At the r2SCAN molecular dynamics level, the recoil ejection of O from the surface of α-cristobalite SiO2(101) with 4.9 Si-H per nm² (kick along the outward normal to the O atom, which has 2 O-Si bonds to the surface and lies 1.34 Å below the highest atom, 1.63 nm² cell at 0 K, one trajectory after a recoil of 12.53 eV) shows a local magnetic moment in the atomic spheres of the O at 74.47 fs of 1.48 μ_B and a local magnetic moment in the atomic spheres of the O at 101.75 fs of 1.55 μ_B.
At the r2SCAN molecular dynamics level, the recoil ejection of O from the surface of rearranged form of bare monoclinic HfO2(001) (kick along the outward normal to the O atom, which has 2 O-Hf bonds to the surface and is outermost, 1.06 nm² cell at 0 K, one trajectory after a recoil of 10.43 eV) shows a local magnetic moment in the atomic spheres of the O at 68.89 fs of 1.38 μ_B.